{"compound": "orthorhombic Ti5Cu8Ga3", "space_group": "Pmmm, #47", "method": "DFT-r2SCAN", "elastic shear modulus [GPa]": 60, "E-modulus [GPa]": 158}
{"compound": "monoclinic NiSc2Ti3N6", "space_group": "C2/m, #12", "method": "DFT-r2SCAN", "elastic shear modulus [GPa]": 92, "E-modulus [GPa]": 244}
{"compound": "cubic Nb3MnZn2C", "space_group": "Fd-3m, #227", "method": "DFT-PBEsol", "elastic shear modulus [GPa]": 117, "E-modulus [GPa]": 290}
{"compound": "FeRu3Al2", "space_group": "P4/mmm", "method": "DFT-r2SCAN", "elastic shear modulus [GPa]": 126, "E-modulus [GPa]": 318}
{"compound": "Hf2ZrTaGaSi", "space_group": "C2", "method": "DFT-r2SCAN", "elastic shear modulus [GPa]": 104, "E-modulus [GPa]": 254}
{"compound": "hexagonal FeIr", "space_group": "P-6m2, #187", "method": "DFT-r2SCAN", "elastic shear modulus [GPa]": 124, "E-modulus [GPa]": 320}
{"compound": "rhombohedral In33As28S7", "space_group": "R3, #146", "method": "r²SCAN+rVV10", "elastic shear modulus [GPa]": 23, "E-modulus [GPa]": 60}
{"compound": "tetragonal HfHO", "space_group": "P-4m2, #115", "method": "r²SCAN+rVV10", "elastic shear modulus [GPa]": 79, "E-modulus [GPa]": 208}
{"compound": "tetragonal Li9Ca2AlNF13", "space_group": "I4/mmm, #139", "method": "DFT-r2SCAN", "elastic shear modulus [GPa]": 56, "E-modulus [GPa]": 139}
{"compound": "rhombohedral Mn2Co3", "space_group": "R-3m, #166", "method": "DFT-r2SCAN", "elastic shear modulus [GPa]": 77, "E-modulus [GPa]": 197}
{"compound": "CaCO3·5H2O", "space_group": "Cc", "method": "r²SCAN+rVV10", "elastic shear modulus [GPa]": 12, "E-modulus [GPa]": 30}
{"compound": "rhombohedral Co2Ni6Cu2H5", "space_group": "R-3m, #166", "method": "DFT-r2SCAN", "elastic shear modulus [GPa]": 70, "E-modulus [GPa]": 189}
{"compound": "rhombohedral BaCl2", "space_group": "R-3m, #166", "method": "r²SCAN+rVV10", "elastic shear modulus [GPa]": 6, "E-modulus [GPa]": 16}
{"compound": "YMnC2", "space_group": "Amm2", "method": "DFT-r2SCAN", "elastic shear modulus [GPa]": 99, "E-modulus [GPa]": 242}
{"compound": "orthorhombic BeSi2O5", "space_group": "Pnma, #62", "method": "DFT-r2SCAN", "elastic shear modulus [GPa]": 130, "E-modulus [GPa]": 321}
{"compound": "delafossite AgScO2", "space_group": "R-3m, #166", "method": "DFT-r2SCAN", "elastic shear modulus [GPa]": 40, "E-modulus [GPa]": 109}